First-principles data

Ga2Hf5N3(0001) surface [No. 166], Hf termination above N and, on the other side, Ga termination above Hf and N / r2SCAN / averaged surface energy E_surf 2.44 J/m² / average of the principal surface stresses (mean of both faces, tension positive) 2.4 N/m
AlIrPtTi(101) surface [No. 119], a half layer of Pt termination above Al / r2SCAN / vacuum work function 4.60 eV
PdGeO4 [C2/m], Al on Ge's site / HSE06 / (+/0) level relative to the valence band maximum 0.18 eV / donor ionization energy (+/0) 2.93 eV / acceptor ionization energy (0/−) 1.03 eV / (0/−) level's depth below the conduction band minimum 2.08 eV
C10H18Cu2N4O10 [P-1], (010) surface, ending in half a plane of H over O, 2 H, half a plane of H and NO / r2SCAN+rVV10 / sphere-integrated magnetic moment of the topmost copper atoms 0.66 μ_B
CoGa5Y(100) surface [No. 123], a half layer of Ga termination above YCoGa2 / r2SCAN / γ_surf 1.39 J/m²
CrFInO4(001) surface [No. 12], O termination above Cr / r2SCAN / filled surface-state level above E_v 0.54 eV / direction-averaged surface stress (tensile positive) 1.2 N/m
Ba2S4Ti(010) surface [No. 11], S termination above Ba2TiS2, from the bulk band edges / HSE06 / ionisation energy 6.45 eV
silicon-I, H interstitial defect adjacent to a Zn substitutional / HSE06 / net magnetic moment of the defect with charge 0 1 μ_B / net magnetic moment of the defect with charge -1 0 μ_B
FeGeNb(011) surface [No. 38], Fe termination above Ge / r2SCAN / vacuum work function 4.26 eV
Ag2BeGeS4 [I-4], Be on Ge's site, in the growth that favours it most / r2SCAN with HSE06 band edges (remark: further charges may be stable) / defect formation energy at mid-gap 0.96 eV
CdMg2Se3 [No. 9], Li at the Cd position / r2SCAN+rVV10 with HSE06 band edges (remark: further charges may be stable) / N_unpaired (q = 0) 1 / N_unpaired (q = -1) 0.00
C2H3CuN4S [P21/c] / r2SCAN+rVV10 / E_exf per unit area 20.8 meV Å⁻² / exfoliation energy 27 meV atom⁻¹ / monolayer ionization energy 3.38 eV / electron affinity of an isolated layer 1.19 eV
BrCuHgSe [No. 51], Hg-on-Cu antisite defect / r2SCAN+rVV10 with HSE06 band edges (remark: further charges may be stable) / (+/−) level relative to the valence band maximum 1.23 eV / (+/−) level's depth below the conduction band minimum 0.58 eV
Ag2AlGaS4(102) surface [No. 82], S termination above Ag2GaAlS2 / r2SCAN / averaged surface energy E_surf 0.56 J/m² / filled surface-state level above E_v 0.47 eV / average of the principal surface stresses (mean of both faces, tension positive) 0.3 N/m
B2Mg3MnO8(11-1) surface [No. 12], O termination above O and O, from the bulk band edges / r2SCAN+U / ionisation energy 6.67 eV
škáchaite (C2CaCoO6), (01-12) surface, a half layer of O termination above C, O, a half layer of O and CaCo, from the bulk band edges / HSE06 / E_vac − E_CBM 3.01 eV